{"formula": "BaVO₃Cl", "sg": "Pnma", "case": "S_O (2-fold site), on 1 of 24 sublattice sites", "xc": "r2SCAN meta-GGA", "substitution energy [eV]": 3.06}
{"formula": "FeCo₃Ni₈ intermetallic", "sg": "P3̄1m", "case": "Au_Ni (next to 3 Fe and 9 Ni), on 1 of 24 sublattice sites", "xc": "r²SCAN+rVV10", "substitution energy [eV]": 0.83}
{"formula": "In₃AlP₃As", "sg": "Cm", "case": "In_Al× (next to 3 As and 1 P), pure-element reservoirs, 32-atom supercell", "xc": "r²SCAN+rVV10", "formation energy [eV]": 0.69}
{"formula": "3C-aluminium nitride", "case": "Na_Al, on 1 of 27 sublattice sites", "xc": "PBEsol+SOC", "computed widest gap near the Fermi level [eV]": 2.402, "computed gap between filled and empty levels [eV]": 0.000, "experiment": "undoped AlN (zincblende, F-43m): band gap = 5.4 eV (298 K)"}
{"formula": "Ge₇Si₄C", "sg": "Cm", "case": "V_Ge× (site 6 of 7), 36 atoms per supercell", "xc": "DFT (PBEsol)", "density of states within about 0.4 eV of the Fermi level [states/eV per atom]": 0.214}
{"formula": "AcCdPO", "sg": "P4/nmm", "xc": "r2SCAN meta-GGA", "volume [Å³ per atom]": 21.3}
{"formula": "SrMn2F6", "sg": "P-31m", "case": "(10-11) surface, 10.5 Å film", "xc": "HISS", "computed band gap [eV]": 5.50}
{"formula": "Sr2ZnO3", "sg": "C2/c", "xc": "HSE06 hybrid DFT", "computed band gap [eV]": 4.17}
{"formula": "MnPt7Si2", "sg": "I4/mmm", "case": "(100) surface, 5.9 Å film", "xc": "r²SCAN+rVV10", "remark": "not the ground state", "work function [eV]": 5.15}
{"formula": "rutile-type iridium(IV) oxide", "case": "Ti_Ir, on 1 of 8 sublattice sites", "xc": "r2SCAN meta-GGA", "density of states within about 0.4 eV of the Fermi level [states/eV per atom]": 0.419}
{"formula": "BeFeSi (beryllium iron silicide)", "sg": "I4mm", "xc": "r2SCAN meta-GGA", "volume [Å³ per atom]": 9.5}
{"formula": "SrCa₃Au₂Zn₆ intermetallic", "sg": "Pm", "xc": "PET-OMat-S (machine-learned potential)", "bulk modulus [GPa]": 44}
{"formula": "Cu₂Al intermetallic", "sg": "I4₁/amd", "xc": "r²SCAN+D3(BJ)-ATM", "density of states within about 0.4 eV of the Fermi level [states/eV per atom]": 0.231}
{"formula": "MgRuPb₂O₆ (magnesium ruthenium lead oxide)", "sg": "C2/m", "case": "Sb_Pb, on 1 of 6 sublattice sites", "xc": "mBEEF", "density of states within about 0.4 eV of the Fermi level [states/eV per atom]": 0.207, "spin polarisation near the Fermi level [%]": 72.31, "net spin moment of the cell [μB]": 7, "largest spin moment on one atom [μB]": 1.761}
{"formula": "B1 baria", "case": "Hf_Ba, on 1 of 16 sublattice sites", "xc": "AM05", "remark": "doubtful", "net spin moment of the cell [μB]": 0.442, "largest spin moment on one atom [μB]": 0.009}
{"formula": "MgZrNi₂Bi₂ intermetallic", "sg": "I4̄2d", "case": "(110) slab, film thickness 8.7 Å", "xc": "r²SCAN+rVV10", "electron affinity [eV]": 3.92}
{"formula": "RbLiPbCl₆ (rubidium lithium lead chloride)", "sg": "P312", "case": "Clᵢ×, pure-element reservoirs, 27-atom supercell", "xc": "vdW-DF2", "remark": "doubtful: it includes the strain energy of another functional's geometry", "formation energy [eV]": 0.00}
{"formula": "molybdenum diarsenide", "sg": "P2₁", "xc": "TASK", "computed band gap [eV]": 0.00, "experiment": "MoAs2 (C2/m): band gap = 0 eV (a metal, no gap)"}
{"formula": "TiPdGe (titanium palladium germanide)", "sg": "P6₃mc", "case": "(112̄0) slab, film thickness 8.4 Å", "xc": "v2-sregTM", "work function [eV]": 4.42}
{"formula": "CaAgGe2", "case": "(010) film, about 8 Å thick (on the ordered crystal's own axes), with Au for the outermost Ag", "xc": "HISS", "computed band gap [eV]": 0.00}
{"formula": "NaAuI3", "sg": "C2/m", "xc": "HSE06 hybrid DFT", "formation energy [eV per atom]": -0.67}
{"formula": "ordered Mg₀.₁₂₅Cd₀.₈₇₅Te", "sg": "Fmm2", "xc": "DFT-LDA", "computed widest gap near the Fermi level [eV]": 0.616, "computed gap between filled and empty levels [eV]": 0.616}
{"formula": "V₂O₃F₃", "sg": "P1", "case": "Mo_V (site 1 of 4), on 1 of 12 sublattice sites", "xc": "SOGGA", "net spin moment of the cell [μB]": 7, "largest spin moment on one atom [μB]": 0.890}
{"formula": "PtNi₂Si₃ (platinum nickel silicide)", "sg": "R3m", "case": "Si_Pt×, 24 atoms per supercell", "xc": "r2SCAN meta-GGA", "density of states within about 0.4 eV of the Fermi level [states/eV per atom]": 0.347}